With PBEsol, we obtain for BaMn2P2 (space group I4/mmm) a net magnetic moment μ of 0.54 μB/atom.
Calculations on monoclinic Li₂MnF₅ (space group C2/c) (ε = +2% along [010], all other strain components zero) with TPSS (remark: not the ground state) yield a net magnetic moment μ of 0.50 μB/atom.
With PBEsol, we obtain for Bi2RuCoO6 (space group P4/mmm) a net magnetic moment μ of 0.29 μB/atom.
With r2SCAN, we obtain for hexagonal Co₃NiCu₃Zn (space group P6̄m2) a net magnetic moment μ of 0.71 μB/atom.
With PW91, we obtain for orthorhombic RuCoPdNi (space group Pmmm) (in the unit cell of FeCoPdNi) a net magnetic moment μ of 0.81 μB/atom.
With PBEsol, we obtain for orthorhombic CdSnCu₂O₄ (space group Imm2) (remark: not the ground state) a net magnetic moment μ of 0.08 μB/atom.
With PBEsol, we obtain for Mn3FeGe4 (space group R3) (at 4 GPa) a net magnetic moment μ of 0.88 μB/atom.
Calculations on Mo3VTe8 (space group P-6m2) with LDA yield a net magnetic moment μ of 0.06 μB/atom.
Calculations on TaVSn2S6TeSe (space group P3m1) (+2.4% biaxial strain in the (0001) plane) with rVV10 yield a net magnetic moment μ of 0.10 μB/atom.
Calculations on monoclinic Pt₂RuNiSi₄ (space group Pm) with PBE yield a net magnetic moment μ of 0.03 μB/atom.
With PBE, we obtain for tetragonal LaFe₉Ga₄C (space group I4/mcm) a net magnetic moment μ of 1.05 μB/atom.
Calculations on Pb2TiRuO6 (space group P4/mmm) with HSE06 yield a net magnetic moment μ of 0.20 μB/atom.